Simulation summary

Within HISS, ZnNiNa2O4 (P2/m) ([100] axis strained uniaxially by +2.4%) (remark: doubtful) is found to have a theoretical smallest direct gap of 1.965 eV.

TiSi3O8 (Cmmm) was studied in mBJ, where its theoretical smallest direct gap equals 3.135 eV.